Computed values

SevenNet-0 (machine-learned potential) gives MgZnIn$_{4}$O$_{8}$ [F$\bar{4}$3m, no. 216] a volume of 13 Å³/atom. DFT (PBE) gives PtNi6 [R-3m] (no spin) an energy relative to the ferromagnetic start of 60.61 meV per Ni atom. DFT (PBEsol) gives SnTiO2Se [Pmm2] (at 10 GPa) a longest distance from Se to its first shell of neighbours of 2.743 Å and a change in volume of -14.82 %. DFT-LDA gives iron monoantimonide (FeSb) [P6$_{3}$/mmc, no. 194] (ferromagnetic order) a net moment of 0.6 μB/atom. DFT (PBEsol) gives α-molybdenum diboride [P6/mmm, no. 191] (-1% (0001) biaxial strain) (remark: without LO-TO splitting) a top optical phonon of 909 cm-1. SCAN predicts that cubic BAs [F-43m] (-0.5% biaxial strain in the (001) plane) has an energy relative to the unstrained cell of 1.460 meV/atom and a mean in-plane stress, positive in tension of -1.640 GPa. PET-OMAD-S (machine-learned potential) gives Cs$_{4}$HgP$_{2}$ [R$\bar{3}$m, no. 166] a volume of 43 Å³/atom. DFT (PBE) predicts that WNbSe$_{4}$ [P$\bar{6}$m2, no. 187] (remark: doubtful: it includes the strain energy of another functional's geometry) has an energy of formation of -0.7 eV/atom. DFT-LDA predicts that CoAg [R$\bar{3}$m, no. 166] ([0001] axis strained uniaxially by +2.25%) has a density of states within about 0.2 eV of the Fermi level of 1.192 states/eV per atom, a mean Fermi velocity of 3.120 10⁵ m/s, a spin polarisation near the Fermi level of -74.07 %, a largest spin moment on one atom of 1.657 μB, an energy relative to the unstrained cell of 4.503 meV/atom and a uniaxial stress, positive in tension of 4.916 GPa. MACE-MPA-0 (machine-learned potential) predicts that Fe7Co3Pd3Ni [P4mm] (+3.6% biaxial strain in the (001) plane, other dimensions held) has an energy relative to the unstrained cell of 33.65 meV/atom and a mean in-plane stress, positive in tension of 11.06 GPa. DFT (PBE) gives AgCuO [Cmme, no. 67] ([001] axis strained uniaxially by +1.2%) an energy relative to the unstrained cell of -0.119 meV/atom. DFT (PBEsol) predicts that H$_{2}$CdGeO$_{4}$ [Pm, no. 6] has a volume of 9 Å³/atom.